Calculated properties

Calculations on Ac2S2Te (space group P-3m1) with r2SCAN yield a formation energy of -2.40 eV per atom.

Calculations on BaPtTeO6 (space group P312, No. 149) with LDA (remark: doubtful: it includes the strain energy of another functional's geometry) yield a formation energy of -1.78 eV per atom.

With TM, we obtain for Sc8Fe3RuPd4 (space group I4/mmm) (remark: doubtful: it includes the strain energy of another functional's geometry) a formation energy of -0.53 eV per atom.

Calculations on Fr2Zn2Te3 (space group C2/m, No. 12) with HSE06 yield a formation energy of -0.81 eV per atom.

Calculations on Ag2AlGaTe4 (space group P21, No. 4) with PBEsol yield a formation energy of -0.22 eV per atom.

Calculations on HfZr5C3O2 (space group Cm) with HSE06 yield a formation energy of -1.65 eV per atom.

With PBEsol, we obtain for Mg4CdHg5Te10 (space group C2) a formation energy of -0.43 eV per atom.

Calculations on Nb11Mo (space group Cmmm, No. 65) with HSE06 (remark: doubtful: it includes the strain energy of another functional's geometry) yield a formation energy of -0.01 eV per atom.

Calculations on Mo2VSe5Te (space group Cm, No. 8) with r²SCAN+D3(BJ) yield a formation energy of -0.68 eV per atom.

With PBEsol, we obtain for KGeH3 (space group P21/m, No. 11) a formation energy of -0.15 eV per atom.

With GAM, we obtain for Ca2CdAs2 (space group Cmc21) (remark: doubtful: it includes the strain energy of another functional's geometry) a formation energy of -0.49 eV per atom.

Calculations on ZrTaSe2Te2 (space group P-3m1) with r2SCAN (remark: doubtful: it includes the strain energy of another functional's geometry) yield a formation energy of -0.98 eV per atom.

Calculations on Mg6SSe5 (space group P31m) with PBEsol+D3(BJ) yield a formation energy of -1.25 eV per atom.

Calculations on AgFeRh4AlGa (space group I-4m2) with PBEsol yield a formation energy of -0.39 eV per atom.

Calculations on MgYScPd3 (space group I4/mmm, No. 139) with WC yield a formation energy of -0.84 eV per atom.

Calculations on MoVS4 (space group Cm, No. 8) with LDA (remark: doubtful: it includes the strain energy of another functional's geometry) yield a formation energy of -1.07 eV per atom.

Calculations on Cr3WMo2C6 (space group P3m1, No. 156) with PET-OMat-S (machine-learned potential) yield a formation energy of -0.09 eV per atom.

With rVV10, we obtain for an isolated sheet of Si2Te3 (space group P-31m, No. 162) (1-layer slab) a formation energy of 0.16 eV per atom.

With SG4, we obtain for ZnSnBi2 (space group I-42d, No. 122) (remark: doubtful: it includes the strain energy of another functional's geometry) a formation energy of 0.15 eV per atom.

With PBEsol, we obtain for Mn6FeCo5 (space group Immm) a formation energy of 0.04 eV per atom.

Calculations on Nb2Te (space group P4/nmm) with r²SCAN+D3(BJ)-ATM yield a formation energy of -0.35 eV per atom.

With SevenNet-0 (machine-learned potential), we obtain for NiAuSn3 (space group P21/c, No. 14) a formation energy of -0.18 eV per atom.

With PBEsol, we obtain for TiRu2NiAlSi (space group I4mm) a formation energy of -0.67 eV per atom.

With rVV10, we obtain for MoW3ReS9Te (space group Cm, No. 8) a formation energy of -0.70 eV per atom.

With PBEsol, we obtain for Ni2MnFe (space group C2) (remark: doubtful) a formation energy of 0.02 eV per atom.

Calculations on CoCu3Al4 (space group P4/mmm, No. 123) with r²SCAN+rVV10 yield a formation energy of -0.30 eV per atom.

With BEEF-vdW, we obtain for Hf2Zr2Ni3As8 (space group P-4m2, No. 115) (remark: doubtful: it includes the strain energy of another functional's geometry) a formation energy of -0.66 eV per atom.

Calculations on TiVMoCo (space group P4mm, No. 99) with MACE-MPA-0 (machine-learned potential) yield a formation energy of -0.18 eV per atom.

With vdW-DF3-opt1, we obtain for InAl4As2Sb3 (space group Cm, No. 8) (remark: doubtful: it includes the strain energy of another functional's geometry) a formation energy of -0.28 eV per atom.

With PBEsol, we obtain for Au9Cu2Ag (space group Cmmm) a formation energy of -0.01 eV per atom.

Calculations on Na4CdHgSn2Se8 (space group P-42m) with PET-OMAD-S (machine-learned potential) yield a formation energy of -0.66 eV per atom.

Calculations on FePd6Zn5 (space group C2/m, No. 12) with PET-OMat-S (machine-learned potential) yield a formation energy of -0.47 eV per atom.